compound  symmetry  functional  calculated VBM–CBM gap [eV]
lanthanum magnesium nickel oxide La$_2$MgNiO$_6$  C2/m, monoclinic  hybrid DFT (HSE06)  2.67